With r2SCAN+rVV10, we obtain for the reaction acetone → C3H5O* + H* (as an enolate) on amorphous HfO2 surface with an OH density of 6.7 nm⁻² (1.19 nm² supercell) (remark: one patch of a glass that a learned potential made) a partial charge of the reacting Hf atom at the transition state from Bader analysis of 2.74 e, a partial charge of the reacting C atom at the transition state from Bader analysis of -0.21 e and a partial charge of the reacting H atom at the transition state from Bader analysis of 0.48 e.

Calculations on the reaction Ru(tmm)(CO)3 → Ru(tmm)(CO)2* + CO* (Ru(tmm)(CO)3 = tricarbonyl(trimethylenemethane)ruthenium) at a full inhibitor layer of 1,3-diisopropylimidazol-2-ylidene (bound by IiPr → C9H15N2* + ½ H2; 1.7 per nm²) on clean TiN(100) surface (1.78 nm² supercell) with rev-vdW-DF2//r2SCAN+rVV10 (remark: not checked against measurements; from a constrained structure, not a true saddle; its electronic state is in doubt) yield a transition-state energy relative to the adsorbed state of 1.16 eV.

Calculations on the reaction [C6H5O]* + HfCl4 → Cl* + [C6H5O]HfCl3 at a full inhibitor layer of phenol (bound by phenol + OH* → C6H5O* + H2O; 4.1 per nm²), less one molecule per cell, on amorphous SiO2 surface with an OH density of 4.1 nm⁻² (1.45 nm² supercell) with ωB97M-V//r2SCAN+rVV10 (remark: not checked against measurements; one patch of a glass that a learned potential made; the slab has a lower form) yield an energy change of reaction from isolated reactants to adsorbed products of -0.23 eV and a ΔE, separated reactants → separated products of 0.69 eV.

Calculations on the reaction SiH(NMe2)3 → Si(NMe2)3* + H* (SiH(NMe2)3 = tris(dimethylamino)silane) at a full inhibitor layer of butanethiol (bound by BuSH → C4H9S* + ½ H2; 6.1 per nm²), less one molecule per cell, on bare Cu(111) surface (1.48 nm² supercell, gas pressure 10 Pa) with transition-state theory on rev-vdW-DF2//r2SCAN+rVV10 (remark: not checked against measurements; a surface atom is drawn up, over an unknown barrier; from a constrained structure, not a true saddle; with estimated vibrations) yield a kB T² d ln k/dT for the reaction from the adsorbed state at 250 °C of 3.30 eV, a log k (base 10, k in s⁻¹) for the surface reaction from the adsorbed state at 250 °C of -19.7 and a log10 of the probability of reaction per gas-surface collision at 250 °C of -34.9.